{"compound": "trigonal Fe5Sn", "space_group": "P-3m1, trigonal", "method": "r2SCAN", "r2SCAN-calculated anisotropy field Ba [T]": 1.6, "magnetic hardness parameter κ (r2SCAN)": 0.64, "theoretical maximum energy product (r2SCAN) [kJ/m³]": 749, "magnetization μ_0M (r2SCAN) [T]": 1.94}
{"compound": "tetragonal Pr2CdSi2(201)", "space_group": "P4/mbm, tetragonal", "method": "r2SCAN", "electron work function [eV]": 3.54}
{"compound": "monoclinic K2CoO2", "space_group": "P21/c, monoclinic", "method": "r²SCAN+U", "maximum local magnetic moment [μ_B]": 2.29, "saturation magnetisation μ_0M_s [T]": 0.00, "energy of the lowest non-ferromagnetic order relative to the ferromagnetic state [meV per magnetic atom]": -53}
{"compound": "KRu2P2", "space_group": "I4/mmm", "method": "r2SCAN", "crystallographic density Dx [g/cc]": 4.98, "energy relative to competing phases [meV per atom]": -82, "cohesion energy [eV/atom]": 4.78, "density of states at the Fermi level [per eV per atom]": 0.43}